Calculated properties

DFT-PBEsol predicts that tetragonal ordered SrZr₀.₅Ti₀.₅O₃ [P4mm] (remark: doubtful) has a CBM effective mass of 0.67 m₀. DFT-r2SCAN predicts that hexagonal ordered Na₀.₇₅Li₀.₂₅GaC [P6̄m2] (remark: doubtful: the gap is so narrow that the bands may be inverted) has a CBM effective mass of 0.37 m₀. DFT-PBEsol predicts that SiSn [I-4] (-0.8% biaxial strain in the (001) plane) has a CBM effective mass of 0.25 m₀. DFT-r2SCAN gives Y3Ga3In2N8 [P2/m] a CBM effective mass of 0.20 m₀. r²SCAN+rVV10 predicts that rhombohedral Ge₄Sb₂S₇ [R3̄m] has a CBM effective mass of 0.24 m₀. DFT-r2SCAN predicts that GaS [R-3m] (+2.4% uniaxial strain along [11-20]) (remark: doubtful) has a CBM effective mass of 0.49 m₀. DFT (LDA) gives titanium(IV) oxide(B) [C2/m] a CBM effective mass of 1.91 m₀. In the lab, TiO2 (anatase, I41/amd) shows an electron mass of 1 m_e (smallest effective mass, slightly oxygen-deficient). DFT-HSE06 gives cubic Pd₂La₂O₇ [Fd3̄m] a CBM effective mass of 0.83 m₀.